crystal  symmetry  functional  θ_D from elastic constants [K]
PtNiSi₂  Pmn2₁, no. 31  PET-OMat-S (machine-learned potential)  364.8
magnesium tin nitride  I4̄2d, no. 122  DFT (PBEsol)  471.3